With r2SCAN+rVV10, we obtain for Sr2BiVO6 (P4/mmm) (remark: not the ground state) a calculated VBM–CBM gap of 0.0 eV.
With optB88-vdW, we obtain for GeSi11 (Cm) (+3.6% biaxial strain in the (001) plane, other dimensions held) a m_h* (harmonic average over directions) of 0.185 m0.